{"compound": "bare Ni(111) substrate", "system": "ordered monolayer of the phosphonic acid C8H19O3P (R-PO(OH)2 → RPO3* + H2, R = octyl), molecules packed at 4.81 per nm², 1 to a cell", "method": "rev-vdW-DF2", "remark": "not checked against measurements; uncertain by about 0.2 μB", "change in spin moment of the ferromagnetic slab upon adsorption [μB per molecule]": 0.7}
{"compound": "bixbyite diindium trioxide", "system": "complex of Al incorporated on the In sublattice and Mo incorporated on the In sublattice, charge +2, spin 1/2, on the In site with 6 O at a mean 2.18 Å and the In site with 6 O at a mean 2.19 Å, about C1 symmetry, nucleus: Mo with 6 O at 1.81 to 2.24 Å, part of the defect and with the most spin", "method": "HSE06", "integrated spin magnetization in the atom's Voronoi volume [electrons]": 0.823, "l = 0 projected spin population in the atom's PAW sphere [electrons]": 0.003, "d contribution to the site's PAW-sphere spin magnetisation [electrons]": 0.761, "f component of the site's PAW-sphere spin magnetisation [electrons]": 0.001}
{"compound": "wurtzite gallium mononitride", "space_group": "P63mc, #186", "system": "complex of Mn incorporated on the Ga sublattice and a N vacancy, charge +3, spin 2, about Cs symmetry, nucleus: N with 1 Mn at 1.91 Å and 3 Ga at 1.97 to 1.99 Å, 1.91 Å from the atom with the most spin", "method": "HSE06", "isotropic hyperfine parameter A_iso of ¹⁴N [MHz]": -3.09, "¹⁴N dipolar HFCC A_dip (A∥ = A_iso + 2A_dip) [MHz]": -1.76, "C_Q(¹⁴N) [MHz]": 1.08, "quadrupole asymmetry parameter": 0.37, "integrated spin magnetization in the atom's Voronoi volume [electrons]": -0.072, "l = 0 projected spin population in the atom's PAW sphere [electrons]": -0.006}
{"compound": "H-occupied O vacancy in amorphous In-Mg oxide with In:Mg = 5:1", "system": "averaged across sites, E_F at the CBM, relative to half the O2 and half the H2 energies", "method": "HISS", "remark": "a learned potential made the glass; not checked against measurements; only 6 of 12 sites gave a value; some of its traps are shallow in r2SCAN, and may ionise in a larger cell", "E_form, charge state -1 [eV]": 4.88}
{"compound": "amorphous Ga-Zn oxide (Ga:Zn = 5:1)", "system": "O atom (bonded to 2 Ga and 1 Zn at 1.86 to 2.09 Å), defect-free, quenched sample 6", "method": "HSE06 on r2SCAN geometries", "remark": "such values missed their lab check; a learned potential made the glass", "NQCC C_Q for ¹⁷O [MHz]": 5.61}
{"compound": "α-cristobalite SiO2(101) with 4.9 single silanols per nm²", "system": "band of the Mo-Cl stretch of Cl bonded to Mo (one mode per cell) at the reacting site after the step O-MoCl4* + AlMe3 → O-MoMeCl3* + AlMe2Cl (earlier: MoCl5 binds at O-H and loses Cl as HCl), 1.6 nm² cell", "method": "r2SCAN+rVV10", "remark": "the product may have lower forms", "⟨d⟩ of the stretching bonds [Å]": 2.270, "Cartesian interatomic force constant along the bond [eV/Å²]": 13.0}
{"compound": "4 layers of GaSe stacked AbbA BccB CbbC BccB (anion sites in capitals)", "system": "sites labeled bottom to top, uppercase for anions and lowercase for cations", "method": "LDA", "remark": "not checked against measurements", "Δz between the facing atomic planes of layers 1 and 2 (bottom layer = 1) [Å]": 3.096, "Δz between the facing atomic planes of layers 2 and 3 (bottom layer = 1) [Å]": 3.142, "Δz between the facing atomic planes of layers 3 and 4 (bottom layer = 1) [Å]": 3.143}
{"compound": "Sn monomer at a close-packed step on Au(100)", "method": "PBEsol", "remark": "the same calculation in r2SCAN+rVV10 missed its lab check on metal adatoms", "ΔE_ads at the bottom of the step, from the free atom (negative for exothermic adsorption) [eV]": -4.596}
{"compound": "an O vacancy near the interface of amorphous Al2O3 on SnO(001)", "system": "0.8 Å into the amorphous Al2O3 from interface 2, at a site bonded to 2 Al, Fermi level at the VBM of SnO, against O2 molecules", "method": "HSE06+D3(BJ)", "remark": "one site in one model; not checked against measurements", "E_form(q = +1) [eV]": 6.24, "E_form(q = 0) [eV]": 5.86}
{"compound": "Ru(0001) surface with a 1/4 ML p(2×2) oxygen adlayer in hcp hollow sites", "system": "Cr atom (bonded to 6 C, and to 3 Ru of the surface) of intact adsorbed Cr(CO)6, surface coverage 0.99 nm⁻²", "method": "RPBE ΔSCF on r2SCAN+rVV10 geometries", "remark": "not checked against measurements; at best metastable, as a reacted form is lower; less sure for a transition metal in a compound", "work-function-corrected Cr 2p3/2 binding energy shift vs. Cr with 6 bonded C neighbours in Cr(CO)6 vapour (Φ of the adsorbate-free surface added) [eV]": -2.05}
{"compound": "Ga-Zn-O in the amorphous phase (Ga:Zn at. ratio 2:1)", "system": "Ga atom (bonded to 5 O; to 4 O without the defect; 3.47 Å from the defect) at interstitial H (charge -1; as a hydroxyl; nearest metals Zn at 2.4 Å, Ga at 2.4 Å, Ga at 2.4 Å, Zn at 2.5 Å and Ga at 2.6 Å)", "method": "LAK on r2SCAN geometries", "remark": "such values missed their lab check; a learned potential made the glass; metals trap two of the electrons; includes a lasting rearrangement of the glass", "⁷¹Ga quadrupolar coupling constant C_Q [MHz]": 13.3}
{"compound": "the reaction Ni(Me-amd)2* → Ni(CH3NC(CH3)NCH2)(Me-amd)* + H* on Ni/Si-terminated NiSi(111) precovered with 2.6 Si per nm²", "system": "1.54 nm² cell, Me-amd: N,N'-dimethylacetamidinate", "method": "r2SCAN+rVV10//rev-vdW-DF2", "remark": "the same calculation in rev-vdW-DF2 missed its lab check on clean surfaces' barriers; the saddle has no imaginary mode on a rigid slab; DFT didn't follow the whole path; it binds differently on the clean surface", "ΔE_a,app (covered − clean), with gas-phase reference states [eV]": 2.40}
{"compound": "F monomer on W(100)", "method": "transition-state theory on PBEsol", "remark": "the same calculation in r2SCAN+rVV10 missed its lab check on barriers; the prefactor is assumed, and may be tenfold off; only a scale, as the barrier is under 3 kT", "jump rate per path along the easiest diffusion direction at 250 °C [s⁻¹]": 5.8e+11, "jump rate per path along the easiest diffusion direction at 400 °C [s⁻¹]": 1.4e+12}
{"compound": "beta-gallium sesquioxide", "space_group": "C2/m, #12", "system": "complex of Mg incorporated on the Ga sublattice and Zn incorporated on the Ga sublattice, energetically preferred configuration in each charge state", "method": "r2SCAN", "remark": "the spin is unsure; the supercell may bias an open shell's anisotropy; not checked against measurements", "P_min (q = 0), lowest principal value of the elastic dipole tensor P_ij (P > 0 for expansion) [eV]": 2.5, "P_2 (q = 0), elastic dipole tensor eigenvalue with P_1 ≤ P_2 ≤ P_3 (positive for expansion) [eV]": 8.1, "largest principal value of the elastic dipole tensor in charge state 0 (positive for lattice expansion) [eV]": 11.0}
{"compound": "cobalt disilicide", "space_group": "Fm-3m, #225", "system": "Os incorporated on the Si sublattice", "method": "RPBE on r2SCAN geometries", "remark": "not checked against measurements", "Os impurity formation energy, referenced to bulk Os and bulk Si [eV]": 0.93}
{"compound": "In-Ga-O in the amorphous phase (In:Ga at. ratio 1:1)", "system": "11 non-hydroxyl O atoms (those within 4 Å of the defect) at interstitial H (charge +1; as a hydroxyl; nearest metals In at 2.6 Å, In at 2.6 Å, In at 3.0 Å, In at 3.4 Å and In at 3.4 Å)", "method": "r2SCAN", "remark": "not checked against measurements; a learned potential made the glass; without the cell's charged background, about 0.2 eV higher per unit of positive charge", "mean initial-state ΔE_B(O 1s) relative to the same atoms with no defect [eV]": 0.07}